DFT results

- HfRhPdSn (space group F-43m, #216): GGA-PBEsol electronic DOS in a window of about ±0.4 eV centered on the Fermi energy 0.576 states/eV per atom
- HfSbTe4 (space group C2/m), sheet, 2 layers: rVV10 WF 5.36 eV
- FeCo3Pd3 (space group Imm2, #44): EAM (force field) cell volume per atom 12.9 A^3/atom
- Ag14SnGe (space group Amm2, #38), neutral Ag vacancy (VAg) (site 3 of 7), vs. pure elements, 32 atoms/cell: HSE (remark: doubtful: it includes the strain energy of another functional's geometry) E_form 0.67 eV
- (11-20) BaNiGa2 surface (space group R-3m, #166), d_slab = 4.1 Å: HSE electronic DOS in a window of about ±0.2 eV centered on the Fermi energy 0.582 states/eV per atom
- Mn4Co8ZnIn3 (space group Pm-3m, #221): DFT-LDA magnetocrystalline anisotropy energy (positive for an easy axis) 0.000 meV/atom, MAE per unit volume (positive for easy-axis anisotropy) 0.000 MJ/m³, orbital part of the moment on the most strongly magnetic element 0.021 μB, alloy formation enthalpy from the Fm-3m parent compounds MnCo2Zn and MnCo2In 6.452 meV/atom, Voigt-Reuss-Hill Poisson ratio ν_VRH 0.334, polycrystalline longitudinal sound velocity 5.745 km/s
- Cd2Zn2Se3Te (space group Cm, #8), Br substitutional on Se (BrSe) (site 1 of 6), on 1 of 12 sublattice sites: r²SCAN unit-cell parameter a 28.69 Å, b lattice parameter 4.268 Å, length of lattice vector c 7.449 Å, mean dopant-site bond length (CN = 4) 2.799 Å, ΔV/V (per-atom volumes) 1.918 %
- Bi2Pt2O7 (space group Fd-3m, #227), Cd substitutional on Bi (CdBi), on 1 of 8 sublattice sites: r²SCAN unit-cell parameter a 10.38 Å, mean dopant-site bond length (CN = 8) 2.445 Å, ΔV/V (per-atom volumes) -1.367 %
- Y4ZnAl (space group P4/mmm, #123): mBEEF electronic DOS in a window of about ±0.2 eV centered on the Fermi energy 0.996 states/eV per atom
- Sr4SnPbS6 (space group C2, #5): GGA-PBEsol E_onset (α = 10 μm⁻¹) 2.364 eV, reflectance at 589 nm 30.47 %, refractive index at 589 nm 3.463, absorption index k at 589 nm 0.040, refractive index at 193 nm 1.696, absorption index k at 193 nm 1.613
- Mg2ZnCoF8 (space group P-1, #2): MACE-MPA-0 (machine-learned potential) bulk modulus K 94 GPa
- ScHfN2 (space group R-3m): GGA-PBEsol (remark: without LO-TO splitting) highest-frequency Γ mode without LO–TO splitting 593 1/cm
- (001) Nb2VC2 surface (space group C2/m, #12), d_slab = 11.0 Å: r²SCAN+D3(BJ)-ATM+SOC WF 3.21 eV
- Mg2Cd3Hg3Se2Te6 (space group P1, #1): PET-MAD-S 1.6+D3(BJ) (machine-learned potential) enthalpy of formation -0.56 eV/atom
- (100) NaCaClBr2 surface (space group Cmcm, #63), d_slab = 8.2 Å: PET-OMat-S (machine-learned potential) E_surf 0.30 J m-2
- Lu2Si2O7 (space group C2/m, #12), Ta substitutional on Lu (TaLu), on 1 of 6 sublattice sites: rev-vdW-DF2 net magnetic moment of the simulation cell (spin only) 1.999 μB, largest atomic spin magnetic moment 1.327 μB
- Ca5Mg4Al (space group P4/mmm, #123): GGA-PBEsol cell volume per atom 29.0 A^3/atom
- (010) Cr4N surface (space group Fdd2, #43), d_slab = 9.2 Å: r²SCAN E_surf 2.78 J m-2
- Ca2CoTeO6 (space group P21/c): r²SCAN+rVV10 average electron effective mass 2.50 m_e
- Pb7S3SeTe3 (space group Cm, #8), neutral Pb on the S site (PbS) (site 3 of 3), vs. pure elements, 42 atoms/cell: MACE-MPA-0 (machine-learned potential) E_form 2.15 eV
- A15 W, substitutional Ag dopant (AgW) (14-fold site), x_Ag = 12.5%: DFT-LDA electronic DOS in a window of about ±0.4 eV centered on the Fermi energy 0.706 states/eV per atom
- La8PtGe5 (space group I-4, #82), In substitutional on Ge (InGe) (site 2 of 2), on 1 of 10 sublattice sites: PET-OMAD-S (machine-learned potential) substitution energy E_sub 1.01 eV
- Mg3Cd2Zn3O8 (space group Cm, #8): M05-2X calculated maximum bandgap in the neighbourhood of the Fermi energy 5.276 eV, calculated ε(lowest unoccupied) − ε(highest occupied) 5.276 eV
- (101) KMnCl3 surface (space group P4/mbm, #127), d_slab = 8.1 Å: r²SCAN (remark: not the ground state) electron affinity (EA) 3.33 eV